Computed values

rhombohedral Cd4MgS3Se2 in R3m; PBEsol; shear modulus (Hill average): 16.65 GPa; Young's modulus (Hill average): 45.45 GPa; elastic constant C11: 83.64 GPa; elastic constant C12: 44.76 GPa; elastic constant C13: 39.75 GPa
rhombohedral AlGa6N6Sb in R3m; PET-MAD-S 1.6 (machine-learned potential); shear modulus (Hill average): 47.71 GPa; Young's modulus (Hill average): 125.7 GPa; elastic constant C11: 273.2 GPa; elastic constant C12: 102.6 GPa; elastic constant C13: 25.08 GPa; elastic constant C33: 209.2 GPa
NbTiN in P4/nmm, on the lattice of NbCrN; MACE-MPA-0 (machine-learned potential); shear modulus (Hill average): 137.4 GPa; Young's modulus (Hill average): 369.6 GPa; elastic constant C11: 539.5 GPa; elastic constant C12: 363.2 GPa; elastic constant C13: 285.6 GPa; elastic constant C33: 628.3 GPa
trigonal silver thiogallate in P3m1; PBEsol; shear modulus (Hill average): 25.52 GPa; Young's modulus (Hill average): 69.61 GPa; elastic constant C11: 116.8 GPa; elastic constant C12: 60.84 GPa; elastic constant C13: 58.39 GPa [expt.: AgGaS2 (I-42d): shear modulus = 19 GPa, Young's modulus = 52 GPa]
BaMg5Au2 in Immm; MACE-MPA-0 (machine-learned potential); shear modulus (Hill average): 19.95 GPa; Young's modulus (Hill average): 50.59 GPa; Poisson's ratio (Hill average): 0.268; longitudinal speed of sound in a polycrystal: 3.427 km/s; transverse speed of sound in a polycrystal: 1.929 km/s; elastic Debye temperature: 217.7 K
orthorhombic Ga3AlN4 in Pmm2; PBEsol; shear modulus (Hill average): 109.2 GPa; Young's modulus (Hill average): 275.2 GPa; Poisson's ratio (Hill average): 0.261; Vickers hardness (empirical estimate): 16.48 GPa; longitudinal speed of sound in a polycrystal: 7.868 km/s
ScInSe2 in P-3m1; SG4; shear modulus (Hill average): 22.22 GPa; Young's modulus (Hill average): 57.49 GPa; elastic constant C11: 76.02 GPa; elastic constant C12: 26.84 GPa; elastic constant C13: 29.53 GPa; elastic constant C33: 96.76 GPa
tetragonal Co4RuMnSc2C2 in I4/mmm; PET-OMat-S (machine-learned potential); shear modulus (Hill average): 105.8 GPa; Young's modulus (Hill average): 268.3 GPa; elastic constant C11: 309.1 GPa; elastic constant C12: 147.5 GPa; elastic constant C13: 100.2 GPa; elastic constant C33: 423.3 GPa
orthorhombic HgCdSSe in Ima2; PET-OMat-S (machine-learned potential); shear modulus (Hill average): 15.52 GPa; Young's modulus (Hill average): 41.90 GPa; highest zone-centre vibration of the computed cell: 252.3 cm⁻¹; energy relative to the Pmm2 order: -0.411 meV/atom; Poisson's ratio (Hill average): 0.350; longitudinal speed of sound in a polycrystal: 3.294 km/s
tetragonal Cs2Cd2PBi in P4mm; PET-OMAD-S (machine-learned potential); shear modulus (Hill average): 12.44 GPa; Young's modulus (Hill average): 30.50 GPa; elastic constant C11: 41.60 GPa; elastic constant C12: 7.11 GPa; elastic constant C13: 11.72 GPa; elastic constant C33: 25.12 GPa
tetragonal PbGe2SeTe2 in I4/mmm; PBEsol; shear modulus (Hill average): 18.93 GPa; Young's modulus (Hill average): 50.84 GPa; elastic constant C11: 105.4 GPa; elastic constant C12: 57.26 GPa; elastic constant C13: 2.77 GPa
tetragonal Na2BrI in P4/mmm; PBEsol+D3; shear modulus (Hill average): 12.19 GPa; Young's modulus (Hill average): 31.09 GPa; elastic constant C11: 39.00 GPa; elastic constant C12: 21.41 GPa; elastic constant C13: 8.68 GPa